First-principles data

r2SCAN gives CaAg2Zn2 intermetallic [I4/mmm] an enthalpy of formation of -0.2 eV per atom.